Calculations on C6H14AgN4O12 in #2 (ε_biax = +1% in the (001) plane) with rVV10 (remark: doubtful: the average over energy may be far from the value at the Fermi level itself, and can even change the other way) yield a density of states within about 0.4 eV of the Fermi level of 0.107 states/eV per atom. Calculations on Fe5PtPdNi in #74 with DFT-PBEsol yield a density of states within about 0.4 eV of the Fermi level of 1.011 states/eV per atom, a spin polarisation near the Fermi level of -36.23 %, a largest spin moment on one atom of 2.672 μB and an energy relative to the Amm2 order of 0.044 meV/atom. Calculations on W2MoReSe8 in #44 (ε_biax = +2% in the (010) plane) with r2SCAN+D3(BJ) yield a density of states within about 0.4 eV of the Fermi level of 0.248 states/eV per atom, an energy relative to the unstrained cell of 8.537 meV/atom and a mean in-plane stress, positive in tension of 3.206 GPa. Calculations on CrRhNi2 in #22 (biaxially strained by +2.4% in the (001) plane, cell otherwise fixed) with DFT-PBEsol (remark: doubtful: it relaxed to a cell whose proportions differ from the given one's by over 8%) yield a density of states within about 0.4 eV of the Fermi level of 1.327 states/eV per atom, a largest spin moment on one atom of 1.622 μB and a mean in-plane stress, positive in tension of 11.21 GPa. Calculations on NiPdZn10 in #44 (+2.25% axial strain along [010] at fixed cross-section) with DFT-PBEsol yield a density of states within about 0.4 eV of the Fermi level of 0.289 states/eV per atom, an energy relative to the unstrained cell of 4.253 meV/atom and a uniaxial stress, positive in tension of 4.351 GPa. Calculations on Ti3Co3IrAl in #20 with EV93 yield a density of states within about 0.4 eV of the Fermi level of 0.578 states/eV per atom, a spin polarisation near the Fermi level of 59.75 % and a largest spin moment on one atom of 1.148 μB. Calculations on TaNb5Mo6 in #71 (ε_biax = +1.5% in the (100) plane) with DFT-r2SCAN yield a density of states within about 0.4 eV of the Fermi level of 0.693 states/eV per atom, an energy relative to the unstrained cell of 6.436 meV/atom and a mean in-plane stress, positive in tension of 4.285 GPa. Calculations on V8N in #136 with DFT-HSE06 yield a density of states within about 0.4 eV of the Fermi level of 0.690 states/eV per atom. Calculations on Sn5Se6 in #166 (ε_biax = +1% in the (0001) plane) with r2SCAN+rVV10 yield a density of states within about 0.4 eV of the Fermi level of 0.411 states/eV per atom, an energy relative to the unstrained cell of 1.177 meV/atom and a mean in-plane stress, positive in tension of 0.676 GPa. With AM05, we obtain for MgIrAgIn in #216 a density of states within about 0.4 eV of the Fermi level of 0.400 states/eV per atom. Calculations on CuMn2O4 in #227 (up-up-down-down spin configuration) with DFT-PBEsol yield a density of states within about 0.4 eV of the Fermi level of 0.645 states/eV per atom, a largest spin moment on one atom of 2.474 μB and an energy relative to the parallel start of 97.98 meV per Mn atom. With r2SCAN-L, we obtain for Mn3GaVSe8 in #160 (ε_biax = +1% in the (0001) plane) (remark: doubtful) a density of states within about 0.4 eV of the Fermi level of 0.334 states/eV per atom, a spin polarisation near the Fermi level of 33.07 % and a largest spin moment on one atom of 2.852 μB. Calculations on MoNbSeTe3 in #156 (in the MoVSeTe3 lattice) with SOGGA yield a density of states within about 0.4 eV of the Fermi level of 0.559 states/eV per atom and a largest spin moment on one atom of 0.004 μB. With DFT-r2SCAN, we obtain for AgGaSe2 in #40 a density of states within about 0.4 eV of the Fermi level of 0.144 states/eV per atom. With TM, we obtain for ScPtCo2 in #123 (parallel spins) a density of states within about 0.4 eV of the Fermi level of 0.795 states/eV per atom, a spin polarisation near the Fermi level of -77.75 % and a largest spin moment on one atom of 1.515 μB. Calculations on InPd4BiSb2 in #1 with DFT-PBEsol yield a density of states within about 0.4 eV of the Fermi level of 0.451 states/eV per atom and an energy relative to the Imm2 order of -8.630 meV/atom. With DFT (LDA), we obtain for SiSe2 in #205 a density of states within about 0.4 eV of the Fermi level of 0.412 states/eV per atom and an energy relative to the P21/c structure of 305.9 meV/atom. With r2SCAN+SOC, we obtain for Ti6NbAl5 in #65 (biaxially strained by +2.4% in the (010) plane, cell otherwise fixed) (remark: doubtful: the average over energy may be far from the value at the Fermi level itself, and can even change the other way) a density of states within about 0.4 eV of the Fermi level of 0.824 states/eV per atom. With HSE12s, we obtain for Sc8ZrN6 in #148 a density of states within about 0.4 eV of the Fermi level of 0.289 states/eV per atom. Calculations on AuSbAs in P213 with SOGGA yield a density of states within about 0.4 eV of the Fermi level of 0.386 states/eV per atom. With DFT-r2SCAN, we obtain for CrAu5 in Pm a density of states within about 0.4 eV of the Fermi level of 0.327 states/eV per atom and a largest spin moment on one atom of 3.859 μB. With DFT-r2SCAN, we obtain for VNbO4 in #35 (uud spin arrangement) a density of states within about 0.4 eV of the Fermi level of 0.365 states/eV per atom, a spin polarisation near the Fermi level of 55.76 %, a largest spin moment on one atom of 1.750 μB and an energy relative to the parallel start of 26.81 meV per V atom. With TPSS, we obtain for CrV2MoN4 in #156 (ordering with P3m1 symmetry, 9% of pairs unlike) a density of states within about 0.4 eV of the Fermi level of 0.478 states/eV per atom. Calculations on Au5Co in #65 (FM state) with DFT-PBEsol yield a density of states within about 0.4 eV of the Fermi level of 0.856 states/eV per atom, a spin polarisation near the Fermi level of -66.12 % and a largest spin moment on one atom of 1.747 μB.